Crystal, System, Functional, Remark, Result
bare Ru(0001) slab, "reaction MoO2Cl2 → MoO2Cl* + Cl* at a full inhibitor layer of aniline (bound by aniline → C6H6N* + ½ H2; 1.9 per nm²), less one molecule per cell,, in-plane cell area 1.57 nm²", r2SCAN+rVV10, not checked against measurements, ΔE_rxn (separated reactants → adsorbed products) -3.97 eV
reaction Mo(PhEt)2* + O* → Mo(PhEt)* + cyclo[C(CH2CH3)(O)CHCHCHCHCH]* on Mo(110), PhEt: ethylbenzene, optB88-vdW//rev-vdW-DF2, this method puts whole depositions too far uphill, reaction energy for separately adsorbed reactants and products -1.36 eV